BiCu3O4 [Pm-3n, No. 223]
functional: r²SCAN+U
EFG Vzz (Bi): 0.00 ×10²¹ V/m²
EFG Vzz (Cu): 3.42 ×10²¹ V/m²
quadrupole asymmetry parameter for copper: 0.00
magnitude of CQ(Cu): 18.2 MHz
highest nuclear quadrupole resonance frequency of copper: 9.10 MHz
EFG Vzz (O): -2.72 ×10²¹ V/m²

K2InCl5·H2O [Pnma, No. 62]
functional: DFT-r2SCAN
EFG Vzz (H): 3.57 ×10²¹ V/m²
quadrupole asymmetry parameter for hydrogen: 0.14
magnitude of CQ(H): 0.247 MHz
highest nuclear quadrupole resonance frequency of hydrogen: 0.194 MHz

BaInAsO [Pmc2_1, No. 26]
functional: r²SCAN+rVV10
EFG Vzz (Ba): 7.90 ×10²¹ V/m²
quadrupole asymmetry parameter for barium: 0.77
magnitude of CQ(Ba): 45.1 MHz
highest nuclear quadrupole resonance frequency of barium: 24.7 MHz
EFG Vzz (In): -11.4 ×10²¹ V/m²
quadrupole asymmetry parameter for indium: 0.82

InCrF3 [P-1, No. 2]
functional: r²SCAN+U+rVV10
EFG Vzz (In): -15.8 ×10²¹ V/m²
quadrupole asymmetry parameter for indium: 0.09
magnitude of CQ(In): 296 MHz
highest nuclear quadrupole resonance frequency of indium: 49.2 MHz
EFG Vzz (Cr): 1.83 ×10²¹ V/m²
quadrupole asymmetry parameter for chromium: 0.20

Ca3RhBi3 [C2/m, No. 12]
functional: r²SCAN+rVV10
EFG Vzz (Rh): 4.42 ×10²¹ V/m²
quadrupole asymmetry parameter for rhodium: 0.11

Gd2ZrO5 [Cmcm, No. 63]
functional: DFT-r2SCAN
EFG Vzz (Gd): 12.2 ×10²¹ V/m²
quadrupole asymmetry parameter for gadolinium: 0.67
magnitude of CQ(Gd): 375 MHz
highest nuclear quadrupole resonance frequency of gadolinium: 201 MHz
EFG Vzz (Zr): 8.54 ×10²¹ V/m²
quadrupole asymmetry parameter for zirconium: 0.99

CsBaSbF6 [P3, No. 143]
functional: DFT-r2SCAN
EFG Vzz (Cs): 11.2 ×10²¹ V/m²
quadrupole asymmetry parameter for cesium: 0.00
magnitude of CQ(Cs): 0.926 MHz
highest nuclear quadrupole resonance frequency of cesium: 0.198 MHz
EFG Vzz (Ba): -18.9 ×10²¹ V/m²
quadrupole asymmetry parameter for barium: 0.00

RbAgPuSe3 [Cmcm]
functional: r²SCAN+rVV10
EFG Vzz (Rb): 1.63 ×10²¹ V/m²
quadrupole asymmetry parameter for rubidium: 0.02
magnitude of CQ(Rb): 5.26 MHz
highest nuclear quadrupole resonance frequency of rubidium: 2.63 MHz
EFG Vzz (Ag): -3.33 ×10²¹ V/m²
quadrupole asymmetry parameter for silver: 0.12